Calculations on SiHCl2 adsorbed on Ni/Si-terminated NiSi(111) precovered with 1.9 acac per nm² (1.54 nm² cell, acac: acetylacetonate) with rev-vdW-DF2 yield a Bader charge on the adsorbate (net) of -0.27 e, a work function change upon adsorption, ΔΦ of 0.27 eV and a wavenumber of the stiffest harmonic adsorbate mode of 2160 cm⁻¹.
With r²SCAN+rVV10, we obtain for trimethyl(pyrrolidino)silane adsorbed on TiN(111), with a full layer of O in the places of the next N (coverage 1.08 × 10¹⁴ cm⁻², molecular state) (remark: an idealized termination; a bond of the surface opens) a Bader charge on the adsorbate (net, positive for electron loss) of 0.21 e and an adsorption-induced work function change of -2.71 eV.
With rev-vdW-DF2, we obtain for Ir(111) with adsorbed cyclo-CH₂CH₂CH₂CH₂CH₂CH₂CH₂CH a Bader charge on the adsorbate (net) of 0.01 e, a work function shift on adsorption at 1 adsorbate per 1.03 nm² of -1.00 eV and a wavenumber of the stiffest harmonic adsorbate mode of 2969 cm⁻¹.
Calculations on Ru(dmbd)(CO)3 adsorbed on Ru(0001) precovered with 10.1 H per nm² (1.59 nm² cell, dmbd: 2,3-dimethylbutadiene) with rev-vdW-DF2 (remark: the search may have missed a lower arrangement of the layer) yield a Bader charge on the adsorbate (net) of -0.82 e, a work function change upon adsorption, ΔΦ of -0.39 eV and a wavenumber of the stiffest harmonic adsorbate mode of 3141 cm⁻¹.
Calculations on SiH₂I₂ adsorbate on the (101) surface of α-cristobalite SiO₂ bearing 2.4 Me3SiO– and 2.4 OH groups per nm² (coverage 0.61 × 10¹⁴ cm⁻², molecular state) with r²SCAN+rVV10 (remark: one of several forms of this termination) yield a Bader charge on the adsorbate (net, positive for electron loss) of 0.05 e and an adsorption-induced change in vacuum level, ΔE_vac of 0.01 eV.
Calculations on tBuCOOH adsorbed on amorphous HfO2 with 6.7 OH per nm² (coverage 0.84 per nm², intact) with r²SCAN+rVV10 (remark: one small patch, and a learned potential made the glass; at best metastable, as a reacted form is lower in r2SCAN+rVV10) yield a Bader charge on the adsorbate (net, positive for electron loss) of -0.03 e and an adsorption-induced change in vacuum level, ΔE_vac of -0.27 eV.
With rev-vdW-DF2, we obtain for CCHCHC on a C54 TiSi₂(131) surface terminated by both Si and Ti atoms (indexed with a < b < c) a Bader charge on the adsorbate (net) of -2.90 e, a work function shift on adsorption at 1 adsorbate per 1.11 nm² of -0.07 eV and a wavenumber of the stiffest harmonic adsorbate mode of 3022 cm⁻¹.
With r²SCAN+rVV10, we obtain for F₂/rutile SnO₂(110), hydroxylated (terminal OH: 4.7 nm⁻², bridging OH: 4.7 nm⁻²) (coverage 0.78 × 10¹⁴ cm⁻², molecular state) (remark: at best metastable, as a reacted form is lower in r2SCAN+rVV10) a Bader charge on the adsorbate (net, positive for electron loss) of -0.20 e and an adsorption-induced change in vacuum level, ΔE_vac of 0.27 eV.